Computed values

Formula & Space group & System & Method & Remark & Result \\
\hline
clausthalite (lead(II) selenide) & - & interstitial chlorine atom, μ$_i$ = μ$_i$(pure element) for every species & r2SCAN+rVV10 with HSE06 band edges & a lower state may be missing; not checked against measurements & defect formation energy at mid-gap 0.64 eV; ground-state defect charge for E$_F$ − E$_V$ = E$_g$/2 -1 e \\
cubic ordered Mg$_{0.25}$Zn$_{0.75}$Se & P$\bar{4}$3m, No. 215 & interstitial iron atom, ordered alloy, elemental reference states for all atomic chemical potentials & r2SCAN with HSE06 band edges & a lower state may be missing; not checked against measurements & defect formation energy at mid-gap 2.03 eV; ground-state defect charge for E$_F$ − E$_V$ = E$_g$/2 1 e \\
sphalerite (zinc(II) sulfide) & - & interstitial palladium atom, μ$_i$ = μ$_i$(pure element) for every species & rev-vdW-DF2 with HSE06 band edges & a lower state may be missing; not checked against measurements & defect formation energy at mid-gap 1.96 eV; ground-state defect charge for E$_F$ − E$_V$ = E$_g$/2 0.00 e \\
zinc blende ZnSe & F$\bar{4}$3m, No. 216 & barium substituting for zinc, μ$_i$ = μ$_i$(pure element) for every species & HSE06 hybrid DFT & not checked against measurements & defect formation energy at mid-gap -0.41 eV; ground-state defect charge for E$_F$ − E$_V$ = E$_g$/2 0.00 e; charge-state +2 formation energy (E$_F$ at the VB maximum) -0.75 eV; charge-state +1 formation energy (E$_F$ at the VB maximum) -0.59 eV; charge-state 0 formation energy (E$_F$ at the VB maximum) -0.41 eV \\
rhombohedral LaAlO3 & R-3c & interstitial As, with the pure elements as reservoirs & rev-vdW-DF2 with HSE06 band edges & a lower state may be missing; not checked against measurements & defect formation energy at mid-gap 8.36 eV; ground-state defect charge for E$_F$ − E$_V$ = E$_g$/2 1 e \\
α-antimony tritelluride & - & niobium substituting for antimony, μ$_i$ = μ$_i$(pure element) for every species & rev-vdW-DF2 with HSE06 band edges & an unsure finite-size correction; not checked against measurements & defect formation energy at mid-gap 0.25 eV; ground-state defect charge for E$_F$ − E$_V$ = E$_g$/2 2 e \\
rhombohedral bismuth triselenide & - & interstitial silicon atom, μ$_i$ = μ$_i$(pure element) for every species & rev-vdW-DF2 with HSE06 band edges & a lower state may be missing; not checked against measurements & defect formation energy at mid-gap 0.21 eV; ground-state defect charge for E$_F$ − E$_V$ = E$_g$/2 4 e \\
orthorhombic Sb2Se3 & Pnma & interstitial Si, with the pure elements as reservoirs & rev-vdW-DF2 with HSE06 band edges & a lower state may be missing; not checked against measurements & defect formation energy at mid-gap 0.08 eV; ground-state defect charge for E$_F$ − E$_V$ = E$_g$/2 2 e \\
monoclinic As2Se3 & P21/c & interstitial Li, with the pure elements as reservoirs & rev-vdW-DF2 with HSE06 band edges & a lower state may be missing; not checked against measurements & defect formation energy at mid-gap -1.69 eV; ground-state defect charge for E$_F$ − E$_V$ = E$_g$/2 1 e \\
trigonal yttrium oxyfluoride & - & lithium substituting for yttrium, μ$_i$ = μ$_i$(pure element) for every species & HSE06 hybrid DFT & a hybrid suits this metal reservoir poorly; not checked against measurements & defect formation energy at mid-gap 6.00 eV; ground-state defect charge for E$_F$ − E$_V$ = E$_g$/2 -2 e; charge-state 0 formation energy (E$_F$ at the VB maximum) 8.61 eV; charge-state -2 formation energy (E$_F$ at the VB maximum) 12.64 eV \\
zinc-blende GaSb & F-43m & interstitial K, with the pure elements as reservoirs & r2SCAN+rVV10 with HSE06 band edges & an unsure finite-size correction; a lower state may be missing; not checked against measurements & defect formation energy at mid-gap 1.16 eV; ground-state defect charge for E$_F$ − E$_V$ = E$_g$/2 1 e \\
cubic ordered In$_{0.25}$Al$_{0.75}$P & P$\bar{4}$3m, No. 215 & strontium substituting for aluminum, ordered alloy, elemental reference states for all atomic chemical potentials & rev-vdW-DF2 with HSE06 band edges & not converged with the cell's size; not checked against measurements & defect formation energy at mid-gap 1.44 eV; ground-state defect charge for E$_F$ − E$_V$ = E$_g$/2 -1 e \\
tetragonal ordered Mg$_{0.5}$Zn$_{0.5}$Se & P$\bar{4}$m2, No. 115 & iodine substituting for selenium, ordered alloy, elemental reference states for all atomic chemical potentials & r2SCAN+rVV10 with HSE06 band edges & not converged with the cell's size; not checked against measurements & defect formation energy at mid-gap 0.72 eV; ground-state defect charge for E$_F$ − E$_V$ = E$_g$/2 1 e \\
orthorhombic silicon carbodiimide nitride (Si$_2$CN$_4$) & Aea2, No. 41 & molybdenum substituting for carbon, μ$_i$ = μ$_i$(pure element) for every species & HSE06 hybrid DFT & a hybrid suits this metal reservoir poorly; not checked against measurements & defect formation energy at mid-gap 3.33 eV; ground-state defect charge for E$_F$ − E$_V$ = E$_g$/2 0.00 e; charge-state +2 formation energy (E$_F$ at the VB maximum) -0.76 eV; charge-state +1 formation energy (E$_F$ at the VB maximum) 0.69 eV; charge-state 0 formation energy (E$_F$ at the VB maximum) 3.33 eV; charge-state -1 formation energy (E$_F$ at the VB maximum) 6.42 eV \\
ceria (cerium(IV) oxide) & - & boron substituting for oxygen, μ$_i$ = μ$_i$(pure element) for every species & r2SCAN with HSE06 band edges & an unsure finite-size correction; not checked against measurements & defect formation energy at mid-gap -1.03 eV; ground-state defect charge for E$_F$ − E$_V$ = E$_g$/2 5 e \\
GaAl3P4 & P-43m & W on Al's site, an ordered alloy, with the pure elements as reservoirs & r2SCAN with HSE06 band edges & not checked against measurements & defect formation energy at mid-gap 3.43 eV; ground-state defect charge for E$_F$ − E$_V$ = E$_g$/2 1 e \\